First-principles data

We ran r2SCAN+rVV10, harmonic on hexagonal Hf<sub>12</sub>Ti<sub>8</sub>Be<sub>2</sub>Ga<sub>5</sub>Sb<sub>9</sub> in P-62m, #189 (element: Sb) and found that its square root of the one-axis MSD of antimony atoms at 298 K calculated with the r²SCAN functional is 0.067 Å.